Computed values

low-density amorphous InGaZnO4 (4.75 g/cm³), O atom (bonded to 2 Ga and 1 Zn; 2.92 Å from the defect) at an O vacancy (charge +2; the missing O was bonded to 2 In and 1 Ga; nearest metals In at 2.1 Å, In at 2.3 Å, Ga at 2.7 Å, Ga at 3.3 Å and Ga at 3.9 Å) / r2SCAN meta-GGA (remark: such values missed their lab check; a learned potential made the glass; the sign means little, as η is near 1) / quadrupole coupling C_Q of ¹⁷O: -4.83 MHz / field-gradient asymmetry η: 0.98
amorphous mixed oxide of indium, gallium and zinc in the atomic proportions 1:1:4, O atom (bonded to 1 In and 3 Zn; 3.02 Å from the defect) at interstitial H (charge -1; as H on metal; nearest metals Zn at 1.6 Å, Zn at 1.9 Å, Zn at 2.6 Å, Zn at 2.8 Å and Zn at 2.9 Å) / HSE06 on r²SCAN geometries (remark: such values missed their lab check; a learned potential made the glass; usually not the lowest form at this charge; includes a lasting rearrangement of the glass) / quadrupole coupling C_Q of ¹⁷O: 2.35 MHz
amorphous mixed oxide of indium, gallium and zinc in the atomic proportions 3:1:1, O atom (bonded to 4 In; 3.08 Å from the defect) at an O vacancy holding one H (charge +1; as H on metal; the missing O was bonded to 2 In, 1 Ga and 1 Zn; nearest metals Ga at 1.9 Å, In at 2.4 Å, In at 2.5 Å, Zn at 2.6 Å and In at 3.4 Å) / r2SCAN meta-GGA (remark: such values missed their lab check; a learned potential made the glass) / quadrupole coupling C_Q of ¹⁷O: -1.94 MHz / field-gradient asymmetry η: 0.72
amorphous In-Ga-Zn oxide (In:Ga:Zn = 4:2:3), O atom (bonded to 4 In; 3.86 Å from the defect) at an O vacancy (charge +2; the missing O was bonded to 1 In, 2 Ga and 1 Zn; nearest metals In at 2.2 Å, Ga at 2.2 Å, Ga at 2.4 Å, Zn at 3.1 Å and Ga at 3.2 Å) / HSE06 on r²SCAN geometries (remark: such values missed their lab check; a learned potential made the glass; the structure isn't a minimum in HSE06) / quadrupole coupling C_Q of ¹⁷O: 2.13 MHz
a-InGaO (In:Ga = 1:1), O atom (bonded to 2 In and 1 Ga; 1.73 Å from the defect) at interstitial H (charge +1; as a hydroxyl; nearest metals In at 2.7 Å, Ga at 2.7 Å, In at 2.7 Å, Ga at 2.8 Å and In at 2.9 Å) / r2SCAN meta-GGA (remark: such values missed their lab check; a learned potential made the glass; includes a lasting rearrangement of the glass) / quadrupole coupling C_Q of ¹⁷O: 4.46 MHz / field-gradient asymmetry η: 0.63
a-InZnO (In:Zn = 1:3), O atom (bonded to 4 Zn; 3.14 Å from the defect) at interstitial H (charge -1; as H on metal; nearest metals Zn at 1.6 Å, Zn at 1.8 Å, In at 2.2 Å, Zn at 2.6 Å and Zn at 3.4 Å) / LAK on r²SCAN geometries (remark: such values missed their lab check; a learned potential made the glass; usually not the lowest form at this charge; includes a lasting rearrangement of the glass) / quadrupole coupling C_Q of ¹⁷O: -2.18 MHz
amorphous mixed oxide of indium, gallium and zinc in the atomic proportions 2:3:1, O atom (bonded to 1 In, 1 Ga and 1 Zn; 3.45 Å from the defect) at interstitial H (charge +1; as a hydroxyl; nearest metals In at 2.7 Å, In at 2.8 Å, In at 2.9 Å, In at 2.9 Å and In at 3.0 Å) / HSE06 on r²SCAN geometries (remark: such values missed their lab check; a learned potential made the glass) / quadrupole coupling C_Q of ¹⁷O: 5.53 MHz
amorphous mixed oxide of indium, gallium and zinc in the atomic proportions 1:3:2, O atom (neighbours Ga at 1.89 Å (which has 3 O), Zn at 1.98 Å (4 O), Zn at 2.06 Å (5 O), Zn at 2.08 Å (5 O); 2.72 Å from the defect) at an O vacancy (charge 0; the missing O was bonded to 3 Ga; nearest metals Ga at 1.4 Å, Ga at 1.6 Å, Ga at 3.3 Å, Zn at 3.3 Å and Zn at 3.3 Å) / HSE06 on r²SCAN geometries (remark: such values missed their lab check; a learned potential made the glass) / quadrupole coupling C_Q of ¹⁷O: 3.22 MHz / field-gradient asymmetry η: 0.30
amorphous In-Ga-Zn oxide (In:Ga:Zn = 5:1:3), O atom (bonded to 2 In and 2 Zn; 3.12 Å from the defect) at an O vacancy (charge 0; the missing O was bonded to 1 Ga and 2 Zn; nearest metals Ga at 1.6 Å, Zn at 1.7 Å, Zn at 1.7 Å, Zn at 3.0 Å and Zn at 3.2 Å) / r2SCAN meta-GGA (remark: such values missed their lab check; a learned potential made the glass) / quadrupole coupling C_Q of ¹⁷O: 3.84 MHz / field-gradient asymmetry η: 0.56
amorphous In-Ga-Zn oxide (In:Ga:Zn = 2:1:2), O atom (neighbours Ga at 1.83 Å (which has 4 O), Ga at 1.95 Å (5 O), In at 2.21 Å (6 O); 3.92 Å from the defect) at an O vacancy (charge 0; the missing O was bonded to 2 In, 1 Ga and 1 Zn; nearest metals Zn at 1.5 Å, In at 1.9 Å, Ga at 2.5 Å, In at 2.6 Å and Zn at 3.1 Å) / LAK on r²SCAN geometries (remark: such values missed their lab check; a learned potential made the glass; the sign means little, as η is near 1) / quadrupole coupling C_Q of ¹⁷O: 4.00 MHz / field-gradient asymmetry η: 0.98
a-InGaO (In:Ga = 3:1), O atom (bonded to 4 In; 3.61 Å from the defect) at interstitial H (charge -1; as H on metal; nearest metals In at 1.8 Å, In at 2.0 Å, Ga at 3.3 Å, Ga at 3.4 Å and Ga at 3.5 Å) / LAK on r²SCAN geometries (remark: such values missed their lab check; a learned potential made the glass; usually not the lowest form at this charge; includes a lasting rearrangement of the glass) / quadrupole coupling C_Q of ¹⁷O: 1.83 MHz
amorphous In-Ga-Zn oxide (In:Ga:Zn = 10:1:1), O atom (bonded to 3 In; 2.90 Å from the defect) at an O vacancy holding one H (charge -1; as H on metal; the missing O was bonded to 3 In; nearest metals Ga at 1.6 Å, In at 2.1 Å, In at 2.1 Å, In at 2.2 Å and In at 3.9 Å) / HSE06 on r²SCAN geometries (remark: such values missed their lab check; a learned potential made the glass; it may ionize in a larger cell; metals trap two of the electrons, and in HSE06 such forms are almost never as stable as charge +1) / quadrupole coupling C_Q of ¹⁷O: 4.60 MHz